Calculated properties

compound, space group, case, theory, G0W0 quasiparticle energy of the lowest unoccupied d level measured from EC (r2SCAN start) [eV]
rhombohedral CaVO₂, R3̄m, start: r²SCAN, spin-polarised G0W0 from r2SCAN, 0.06
tetragonal ZrMoO₄, I4₁/amd, start: r²SCAN, spin-polarised G0W0 from r2SCAN, 0.00